We ran r²SCAN on Y segregated to the Σ3(110) twist grain boundary of bcc Mo (one solute atom per 0.84 nm²) (remark: not checked against measurements) and found that its free-surface segregation energy from a substitutional site in bulk Mo (negative if bound) (solute at its most stable site on either fracture surface) is -2.71 eV.